Calculations on Ti$_4$CuSi$_4$ (titanium copper silicide) (C2/m, monoclinic) with r2SCAN meta-GGA yield a nearest neighbours (Cu–Si) of 2.30 Å, a nearest neighbours (Si–Si) of 2.35 Å and a nearest neighbours (Ti–Si) of 2.53 Å. Calculations on intermetallic Mg$_4$Ni$_5$Sn$_6$ (R3m, rhombohedral) with r2SCAN meta-GGA yield a nearest neighbours (Ni–Sn) of 2.57 Å and a nearest neighbours (Mg–Ni) of 2.59 Å. Calculations on intermetallic BaPt$_2$Cu (R$\bar{3}$m, rhombohedral) with r2SCAN meta-GGA yield a nearest neighbours (Pt–Cu) of 2.60 Å and a nearest neighbours (Ba–Pt) of 3.00 Å. Calculations on LaAgAl$_4$Ge$_2$ (lanthanum silver aluminum germanide) (R$\bar{3}$m, rhombohedral) with r2SCAN meta-GGA yield a nearest neighbours (Ag–Al) of 2.58 Å, a nearest neighbours (Al–Ge) of 2.59 Å and a nearest neighbours (La–Ge) of 3.11 Å. Calculations on Cs$_4$ZrO$_4$ (cesium zirconium oxide) (P2$_1$/c, monoclinic) with r2SCAN+rVV10 yield a nearest neighbours (Zr–O) of 1.98 Å and a nearest neighbours (Cs–O) of 2.86 Å. Calculations on Hf3Zn2Ga4 (C2/m) with r2SCAN meta-GGA yield a nearest neighbours (Zn–Ga) of 2.43 Å and a nearest neighbours (Hf–Ga) of 2.88 Å. With r2SCAN+U, we obtain for BaLaCr$_2$O$_8$ (barium lanthanum chromium oxide) (C2, monoclinic) a nearest neighbours (Cr–O) of 1.63 Å, a nearest neighbours (La–O) of 2.38 Å and a nearest neighbours (Ba–O) of 2.81 Å. With r2SCAN+U, we obtain for Ra$_2$SrPuO$_6$ (radium strontium plutonium oxide) (P2$_1$/c, monoclinic) a nearest neighbours (Pu–O) of 2.07 Å, a nearest neighbours (Sr–O) of 2.45 Å and a nearest neighbours (Ra–O) of 2.78 Å. With r2SCAN meta-GGA, we obtain for intermetallic EuPb (P4/mmm, tetragonal) a nearest neighbours (Eu–Pb) of 3.48 Å. With r2SCAN meta-GGA, we obtain for Gd$_2$FeCoSi$_2$ (gadolinium iron cobalt silicide) (P$\bar{4}$m2, tetragonal) a nearest neighbours (Co–Si) of 2.34 Å, a nearest neighbours (Fe–Si) of 2.34 Å and a nearest neighbours (Gd–Fe) of 2.94 Å. Calculations on Nb11W5 (Pm-3m) with r2SCAN meta-GGA yield a nearest neighbours (Nb–W) of 2.80 Å and a nearest neighbours (Nb–Nb) of 2.82 Å. Calculations on intermetallic CaYMgZn (F$\bar{4}$3m, cubic) with r2SCAN meta-GGA yield a nearest neighbours (Ca–Mg) of 3.23 Å, a nearest neighbours (Y–Mg) of 3.23 Å and a nearest neighbours (Y–Zn) of 3.23 Å. Calculations on AuAsF$_7$ (P2$_1$/c, monoclinic) with r2SCAN+rVV10 yield a nearest neighbours (As–F) of 1.70 Å and a nearest neighbours (Au–F) of 2.06 Å. Calculations on LiGaF4 (Cmmm) with r2SCAN meta-GGA yield a nearest neighbours (Ga–F) of 1.83 Å and a nearest neighbours (Li–F) of 1.98 Å. With r2SCAN meta-GGA, we obtain for intermetallic MoMnRh$_6$ (P4/mmm, tetragonal) a nearest neighbours (Rh–Rh) of 2.67 Å, a nearest neighbours (Mo–Rh) of 2.68 Å and a nearest neighbours (Mn–Rh) of 2.70 Å. With r2SCAN+rVV10, we obtain for CuCeSrSe$_2$S (Cmcm, orthorhombic) a nearest neighbours (Cu–S) of 2.44 Å, a nearest neighbours (Cu–Se) of 2.45 Å, a nearest neighbours (Ce–S) of 2.83 Å and a nearest neighbours (Sr–S) of 3.03 Å. Calculations on Ba$_2$Au$_3$Al$_4$Ge (barium gold aluminum germanide) (P$\bar{4}$m2, tetragonal) with r2SCAN meta-GGA yield a nearest neighbours (Au–Al) of 2.65 Å, a nearest neighbours (Al–Ge) of 2.68 Å and a nearest neighbours (Ba–Al) of 3.49 Å. Calculations on Tl$_2$CeUS$_4$ (thallium cerium uranium sulfide) (P2/m, monoclinic) with r2SCAN+rVV10 yield a nearest neighbours (U–S) of 2.81 Å, a nearest neighbours (Ce–S) of 2.86 Å and a nearest neighbours (Tl–S) of 3.22 Å. Calculations on Tl$_2$IF$_5$ (P$\bar{1}$, triclinic) with r2SCAN+rVV10 yield a nearest neighbours (I–F) of 2.04 Å and a nearest neighbours (Tl–F) of 2.57 Å. Calculations on Fe2NbGa (P4/mmm) with r2SCAN meta-GGA yield a nearest neighbours (Fe–Ga) of 2.61 Å and a nearest neighbours (Fe–Nb) of 2.61 Å. Calculations on C20H20CuN10O8 (P-1) with r2SCAN+rVV10 yield a nearest neighbours (C–C) of 1.36 Å and a nearest neighbours (Cu–N) of 1.94 Å. Calculations on ReCs$_2$ClF$_6$ (C2/m, monoclinic) with r2SCAN meta-GGA yield a nearest neighbours (Re–F) of 1.87 Å, a nearest neighbours (Cs–F) of 3.21 Å and a nearest neighbours (Cs–Cl) of 3.53 Å. With r2SCAN meta-GGA, we obtain for intermetallic TiW (Pmma, orthorhombic) a nearest neighbours (W–W) of 2.69 Å and a nearest neighbours (Ti–W) of 2.70 Å. With r2SCAN meta-GGA, we obtain for intermetallic Sr$_3$La (P$\bar{6}$m2, hexagonal) a nearest neighbours (Sr–La) of 4.04 Å and a nearest neighbours (Sr–Sr) of 4.15 Å.